Computed values

Q: What does RPBE+D4 give for diffusion of the Si self-interstitial along the coincidence interface of B20 CoSi(001) with two sheets of graphene (matched at 4:15 surface cells, rotated by 15°, graphene strained by 0.8% and -3%) (remark: the same calculation in r2SCAN missed its lab check; an idealized interface; the defect's lowest form includes an antisite, and might come apart; not relaxed in its magnetic state; the interface was relaxed in a higher electronic state)?
A: The E_seg relative to the same defect in bulk CoSi (negative = bound) is -5.23 eV.